Simulation summary

r²SCAN gives the V_In–Si_In complex in cubic InP (F-43m, No. 216) (charge -1, C1 symmetry, local vibrational mode: the 6th highest of 7, in a phonon gap) (remark: its lab check passed, but had no case like this; a nearby empty level may soften the modes too much) an isotope shift of the harmonic wavenumber (³⁰Si in place of ²⁸Si at the defect's Si) of -2.1 cm-1. ωB97M-V/SMD//B3LYP-D4 gives the transition state in the aqueous cleavage of the Si-O bond of Si(CH3)2(OH)-OSiH3 (a cluster model of a low-k organosilicate) by HF with H3O⁺ (3 further explicit waters, etchant at 1 mol/L, its parts already together, direct path with no adduct; at this point: Si-F forms, Si-O breaks and 2 H transfers) a Si-O Wiberg bond order (bond to the leaving group) of 0.48, an intrinsic atomic orbital charge on the central Si of 1.70 e, an intrinsic atomic orbital charge on the leaving O of -0.85 e and a Si-F Wiberg bond order (forming bond) of 0.14. ωB97M-V//ωB97X-D3(BJ) predicts that the gas-phase dissociation SbH2(OSiMe3) → SbH(OSiMe3) + H (remark: not checked against measurements) has a bond dissociation energy at 0 K of 2.69 eV. r²SCAN predicts that the point defect Ag_P in MoP (P-6m2, No. 187) (Δμ_i ≤ 0 and vacancy E_f ≥ 0 as the only bounds on the rich limits, no limits from other compounds) (remark: not checked against measurements) has a solution energy (Mo-rich, Ag from bulk Ag) of 2.75 eV and a solution energy (P-rich, Ag from bulk Ag) of 4.16 eV. rev-vdW-DF2 predicts that dissociation of adsorbed cyclo[C(CH3)CHCCHCH] into adsorbed cyclo[C(CH2)CHCCHCH] and adsorbed H on the Al-terminated D023 ZrAl3(110) slab (remark: this method missed its lab check) has an activation barrier from the adsorbed reactant of 1.15 eV. rev-vdW-DF2 predicts that the reaction MoCl5* + H* → MoCl4* + HCl* on Mo/Si-terminated tetragonal MoSi2(110) (remark: this method puts whole depositions too far uphill) has a reaction energy (each species adsorbed separately) of 0.64 eV. LAK on r2SCAN geometries predicts that SiC (polytype 3C, space group F-43m, dopant V, Si-site dopant occupancy 6.25%, concentration 3.0×10²¹ cm⁻³) (neutral impurities periodically arranged on sites of -42m symmetry, undoped crystal's r2SCAN cell dimensions, no spin-orbit interaction) (remark: not checked against measurements; another form is close in energy, and other methods may prefer it) has a mean energy of the minority-spin V d level in the conduction band (above the valence band edge) of 3.67 eV, a bottom of the minority-spin V d level in the conduction band (above the valence band edge) of 2.65 eV, a top of the minority-spin V d level in the conduction band (above the valence band edge) of 4.94 eV, a filling of the minority-spin V d level in the conduction band of 0.0 % and a share on V of the minority-spin V d level in the conduction band of 66 %. r²SCAN predicts that Al at the Σ7 (0001) twist grain boundary in hcp Ru (substituting for Ru, 2.26 solute atoms per nm²) has a shortest Al-Ru distance of 2.57 Å, a Bader charge of the Al solute of 1.94 e and an expansion normal to the boundary, relative to the clean one of 0.01 Å. HSE06 gives the molecular H2 interstitial defect in amorphous InGaO (In/Ga = 1/2) (mean over sites beside voids) (remark: a learned potential made the glass; not checked against measurements) a lowest single-hop barrier (charge 0, H2 moves to another place) of 0.91 eV. HSE06 gives the N_O–N_O complex in monoclinic ZrO2 (P21/c, No. 14) (charge +2, spin 1, on the O site with 3 Zr at a mean 2.09 Å and the O site with 3 Zr at a mean 2.09 Å, about C1 symmetry, nucleus: Zr with 6 O at 2.03 to 2.31 Å and 1 N at 2.35 Å, 3.13 Å from the atom with the most spin) (remark: the ground state is unsure; the isotropic part is numerically unsure by about 3 MHz; the isotropic part lacks core polarization) a principal ⁹¹Zr hyperfine value (smallest in size) of -18.3 MHz, a principal ⁹¹Zr hyperfine value (middle in size) of -18.5 MHz and a principal ⁹¹Zr hyperfine value (largest in size) of -29.6 MHz. r2SCAN with semicore states gives an O atom (bonded to 2 In and 1 Ga at 1.83 to 2.26 Å) in amorphous In-Ga-Zn oxide (In:Ga:Zn = 3:1:1) (defect-free, quenched sample 6) (remark: such values missed their lab check; a learned potential made the glass; the sign means little, as η is near 1) a quadrupole coupling C_Q of ¹⁷O of 4.58 MHz. r²SCAN predicts that a Zn atom (neighbours O at 1.95, 1.99 and 2.04 Å; H at 1.64 Å; nearest metal Zn at 2.84 Å; 1.64 Å from the defect) at interstitial H (charge -1; as H on metal; nearest metals Zn at 1.6 Å, Ga at 1.8 Å, Zn at 2.4 Å, Ga at 3.0 Å and Zn at 3.1 Å) in a-Ga-Zn-O (cation ratio Ga:Zn = 1:1) (remark: such values missed their lab check; a learned potential made the glass; usually not the lowest form at this charge) has a quadrupole coupling C_Q of ⁶⁷Zn of 16.8 MHz and a field-gradient asymmetry η of 0.26. r2SCAN on r2SCAN+rVV10 geometries gives the reaction Si-Si + H2S → Si-SH + H-Si of one molecule with one Si-Si bond in amorphous hydrogenated silicon with 10 at.% hydrogen content (simulated as H12Si108) (one scissile bond of 2.39 Å, chosen for a low-energy TS, Si under attack linked to 4 Si, leaving-group Si linked to 4 Si at 94°, 120° and 124° to the scissile bond) (remark: barely checked against measurements; a learned potential made the glass; other bonds change too; some cells of the glass have a lower form; probably about 0.2 eV too low, to judge by coupled cluster on molecules) a transition-state energy (relative to the free gas and the empty glass) of 1.13 eV. ωB97X-D3(BJ) predicts that the pre-reaction complex of the gas-phase ligand exchange AlH(CH3)2 + SiH(CH3)3 → AlH2(CH3) + Si(CH3)4 (calculated as a singlet) has an entropy at 298 K and 1 bar relative to the separated reactants of -147.6 J/(mol K), a Al-Si distance (additional bond between the two reactants) of 3.09 Å, a Al-Si Mayer bond order (additional bond between the two reactants) of 0.13 and a total Hirshfeld charge on the first reactant's atoms of -0.18 e. PBE0-D3(BJ) predicts that the gas-phase reaction RuCp(dmpd) + NH3 → Ru(dmpd)(NH2) + CpH (dmpd: 2,4-dimethylpentadienyl) (remark: not checked against measurements) has a reaction entropy at 298 K and 1 bar of 44 J/(mol K). PW6B95-D3(BJ)//ωB97X-D3(BJ) predicts that the gas-phase protolysis Ti(CH3O)Cl3 + CH3OH → Ti(CH3O)2Cl2 + HCl (remark: the same calculation in ωB97M-V missed its lab check on activation energies) has an activation enthalpy at 298 K (from separated reactants, singlet path) of 20.0 kJ/mol. r2SCAN+rVV10 with PBEsol's Born charges and ε∞ predicts that rock-salt MgO with 1 Ga for Mg and 1 Li for Mg in 16 formula units (lowest arrangement found, stress-free, space group I4/mmm, pseudocubic axes a ≤ b ≤ c, single domain at 0 K and fixed strain) (remark: not checked against measurements; r2SCAN+rVV10 misses the rise in permittivity seen in real (Be,Mg)O films) has a permittivity between fields of ±1 MV/cm (along b) of 10.3, a polarization induced by 1 MV/cm (along b) of 0.82 μC/cm² and an energy density stored at 1 MV/cm (along b) of 0.41 J/cm³. r²SCAN gives interstitial H in BN (F-43m) (net spin 1 μB at charge 0 and 0 μB at charge -1, in a metastable form at charge 0) (remark: such energies were too low in their lab check) a vertical emission energy if radiative (electron capture at charge 0) of 0.76 eV, a vertical photoionization energy (electron release from charge -1) of 3.48 eV, a vertical emission energy if radiative (hole capture at charge -1) of 1.52 eV and a vertical photoionization energy (hole release from charge 0) of 4.23 eV. r2SCAN with HSE06 band edges gives interstitial Ta in wurtzite GaN (P63mc) (in the growth that favours it most, with chemical potentials relative to the elements of -1.4 eV for Ta) (remark: a lower state may be missing; not checked against measurements) a formation energy with Fermi level at valence band top (charge -1) of 14.62 eV. optB88-vdW//rev-vdW-DF2 predicts that PH3(ads) → PH2(ads) + H(ads) on Al-terminated NiAl(100) (remark: not checked against measurements) has a reaction energy (each species adsorbed separately) of -1.26 eV. G0W0@ωB97X-D3(BJ)//ωB97X-D3(BJ) gives gaseous MoH(CO)5 (name: pentacarbonylhydridomolybdenum) (remark: not checked against measurements) a binding energy of occupied level 7 (counted from the highest, with levels of like energy grouped) of 14.0 eV, a binding energy of occupied level 8 (counted from the highest, with levels of like energy grouped) of 14.3 eV, a binding energy of occupied level 9 (counted from the highest, with levels of like energy grouped) of 15.2 eV, a binding energy of occupied level 10 (counted from the highest, with levels of like energy grouped) of 15.8 eV, a binding energy of occupied level 11 (counted from the highest, with levels of like energy grouped) of 16.2 eV and a binding energy of occupied level 12 (counted from the highest, with levels of like energy grouped) of 16.5 eV. rev-vdW-DF2 predicts that the band of the Al-O stretch of OH bonded to two Al and Hf (the higher in wavenumber of 2 such; one mode per cell) at the reacting site before the step O-H* + (O)2HfCl2* → (O)3HfCl* + HCl (earlier: HfCl4 binds at O-H and loses Cl as HCl, then the grafted group loses Cl as HCl to another O-H) on hydroxyl-covered (0001) face of alpha-Al2O3 with 15.3 bridged OH groups/nm² (simulation cell of 1.4 nm²) (remark: such values missed their lab check in r2SCAN+rVV10; less sure, as it couples to atoms that were held) has a harmonic wavenumber of 671 cm-1. RPBE//rev-vdW-DF2 gives the reaction CO2* → CO* + O* on Ru/Si-terminated CsCl-type RuSi(110) precovered with 6.2 CO per nm² (0.97 nm² cell) (remark: any barrier to entering the layer is left out) an energy of the transition state relative to the gas-phase reactant of 1.08 eV. r2SCAN+rVV10 predicts that antipolar orthorhombic (Pbca) ZrO2 with Sn on 6.25% of the cation sites (clamped to the polar phase's (111) plane at 0% biaxial strain, in its own lowest orientation, one quasi-random Zr30Sn2O64 cell) (remark: not checked against measurements) has a theoretical band gap (counting any defect levels) of 4.2 eV. HSE06 predicts that Li2Sn5 (P4/mbm, No. 127) (cell and coordinates from the r²SCAN meta-GGA) has a mean Fermi velocity of 13.4 ×10⁵ m/s. ωB97M-V/C-PCM//B3LYP-D4 gives hydrolysis of the Al–N bond in the AlN cluster model Al(OH)2(H2O)-NH2 by H2O in aqueous solution (3 extra explicit H2O, pure water, hydrolysis reaction) (remark: this method missed its lab check; includes the metal's uptake of water; the metal may hold too few waters) a Gibbs energy of the reactant complex relative to the separated reactants (25 °C) of 5.2 kJ/mol, a Gibbs energy of the transition state relative to the separated reactants (Al-N breaks, 25 °C) of 27.2 kJ/mol and a Gibbs energy of the product complex relative to the separated reactants (25 °C) of -16.5 kJ/mol. RPBE//rev-vdW-DF2 predicts that the CH2NC–H bond-breaking step CH3NC* → CH2NC* + H* on Ni-terminated δ-Ni2Si(100) (b < a < c) with 15.3 Si nm⁻² preadsorbed (A = 1.05 nm²) (remark: the barrier may be too high, as the path starts above the reactants' lowest state; the surface itself rearranges) has an activation barrier from the adsorbed reactant of 1.16 eV, a reverse activation barrier from the separately adsorbed products of 1.08 eV and an energy of the transition state less that on the clean surface, both relative to the gas of 0.55 eV. r2SCAN on r2SCAN+rVV10 geometries predicts that a surface O atom (bonded to Si, and to Ge of the adsorbate; 0.3 Å below the adsorbate-free surface's top heavy atom) beside the adsorbed product of the step O-GeH3* + O3 → O-GeH2(OOOH)* (earlier: Ge2H6 binds at O-H and loses GeH3 as GeH4; GeH3 = germyl) on α-cristobalite SiO2(101) surface with 4.9 single silanol groups per nm² (θ = 0.61 nm⁻²) (remark: the product may have lower forms) has a Bader charge of O (ground state) of -1.47 e and a Bader charge of O (with the core hole, counting its charge) of -0.84 e. r²SCAN gives a struck Ga lattice atom in GaP (F-43m, No. 216) (one 13.1 eV recoil event along [0.27 -0.77 1] in a 144-atom cell at 0 K, 4-fold coordinated by P, launched 48° from the vector to a bonded neighbour, initial line of flight passing 0.9 Å from the Ga atom 3.8 Å ahead) (remark: not checked against measurements) an energy stored in the relaxed damage of 6.42 eV. r²SCAN gives an O atom (bonded to 2 In and 1 Zn; 3.60 Å from the defect) at interstitial H (charge -1; as a hydroxyl; nearest metals In at 2.5 Å, In at 2.5 Å, Zn at 2.5 Å, In at 2.8 Å and In at 3.0 Å) in amorphous 4:1:1 indium-gallium-zinc oxide (remark: not checked against measurements; a learned potential made the glass; metals trap two of the electrons, and in HSE06 such forms are almost never as stable as charge +1; includes a lasting rearrangement of the glass; without the cell's charged background, about 0.2 eV higher per unit of positive charge; with the core hole its sign may differ) an initial-state O 1s binding-energy shift (relative to its element's mean in the defect-free film) of -0.27 eV and an initial-state O 1s binding-energy shift (relative to the same atom without the defect) of 0.04 eV. r2SCAN+rVV10 predicts that Ag_Pd in free-standing monolayer penta-PdS2 (remark: not checked against measurements) has a formation energy when neutral (from fcc Ag and fcc Pd) of 1.37 eV. RPBE gives C11b-WSi2 (114)[1-10] STGB with interstitial F (1 solute atom per 0.82 nm²) (remark: not checked against measurements; on the faces it's nearly two separate defects) a Rice-Wang change in the work of separation per solute atom (negative if embrittling) (solute at its most stable site on either fracture surface) of -4.09 eV.